crystal; symmetry; case; functional; remark; result
orthorhombic Pt₃In₂; Pmma, orthorhombic; neutral platinum monovacancy, Pt-rich limit; r2SCAN; -; energy of formation 0.33 eV
TlScS2; R-3m; (0001) surface; r2SCAN; -; surface energy σ 0.17 J m⁻²
tetragonal Mg₂RhAuSb₂ (110); I4̄2d, tetragonal; -; r2SCAN; on (110), nearest to Rh; ΔE‡_diss from H₂(g) (r²SCAN) 0.07 eV
cubic Mg₄B₆O₁₃; I4̄3m, cubic; -; HSEsol; -; "computed lowest direct bandgap 6.91 eV; mass density 2.99 g/cm^3; E_hull (compound itself excluded from the hull) -10 meV per atom"
YZr2CN2; P4/nmm; -; r2SCAN; -; atomic volume 13.2 A^3/atom
monoclinic Ca₅Ag₄Mg₅F₂₄; P2₁/c, monoclinic; -; HSE06; -; computed lowest direct bandgap 4.43 eV
tetragonal YI; P4/nmm, tetragonal; -; r2SCAN+rVV10; -; magnetization M 0.00 μB/atom
cubic Cs₂Ta₃ReO₁₂; P4₃32, cubic; -; r2SCAN; -; "G-modulus 87 GPa; Young's modulus of elasticity 211 GPa"